Simulation summary

With r²SCAN, we obtain for tetragonal Ni2RhAu2Zn3Al(0 0 1) (I4mm) (slab: large) a r²SCAN ΔE_ads(H) of 0.07 eV, a r²SCAN ΔE_ads(O) of 2.24 eV and a r2SCAN-calculated ΔΔE_ads(H − O) of -2.16 eV. With r²SCAN, we obtain for triclinic CoNi7Si8(1 1 0) (P-1) (no spin) a work function of 5.16 eV.